Computed values

## gaseous Zr(CH2Ph)Cl3, name: (benzyl)trichlorozirconium
ωB97M-V//ωB97X-D3(BJ) results
remark: not checked against measurements
first vertical ionization energy: 8.57 eV
adiabatic ionisation potential (AIP) for forming the rearranged cation: 7.56 eV
vertical first electron affinity: 0.77 eV
EA (adiabatic, to the rearranged anion): 1.35 eV
vertical detachment energy (VDE) of the structurally rearranged anion: 1.77 eV

## gaseous SnCl2, name: tin dichloride
CCSD(T)//ωB97X-D3(BJ) results
remark: not checked against measurements
first vertical ionization energy: 10.26 eV
adiabatic ionization energy: 10.00 eV
vertical first electron affinity: 1.37 eV
EA (adiabatic): 1.58 eV
E(neutral) − E(anion) at the anion's equilibrium geometry: 1.74 eV

## gaseous GeBrI, name: bromoiodogermylene
PBE0-D3(BJ)//ωB97X-D3(BJ) results
first vertical ionization energy: 9.25 eV

## gaseous SiMe2(OEt), name: ethoxodimethylsilicon
ωB97M-V//ωB97X-D3(BJ) results
remark: not checked against measurements
first vertical ionization energy: 7.00 eV
adiabatic ionization energy: 5.75 eV
vertical first electron affinity: 0.36 eV
EA (adiabatic): 1.04 eV
E(neutral) − E(anion) at the anion's equilibrium geometry: 1.66 eV

## gaseous GaMe(OEt), name: ethoxo(methyl)gallium
B2GP-PLYP-D3(BJ)//ωB97X-D3(BJ) results
remark: not checked against measurements
first vertical ionization energy: 7.46 eV
adiabatic ionization energy: 6.37 eV
vertical first electron affinity: 0.98 eV
EA (adiabatic): 1.41 eV
E(neutral) − E(anion) at the anion's equilibrium geometry: 1.70 eV

## gaseous GaCl2(NEtMe), name: dichloro(ethylmethylamido)gallium
PBE0-D3(BJ)//ωB97X-D3(BJ) results
first vertical ionization energy: 8.55 eV

## gaseous ZrCl(OH)3, name: chlorotrihydroxozirconium
B2GP-PLYP-D3(BJ)//ωB97X-D3(BJ) results
remark: not checked against measurements
first vertical ionization energy: 11.04 eV

## gaseous TiO(OH)2, name: dihydroxooxotitanium
B2GP-PLYP-D3(BJ)//ωB97X-D3(BJ) results
remark: not checked against measurements
first vertical ionization energy: 11.82 eV
adiabatic ionization energy: 10.43 eV
vertical first electron affinity: 0.71 eV
EA (adiabatic): 1.00 eV
E(neutral) − E(anion) at the anion's equilibrium geometry: 1.17 eV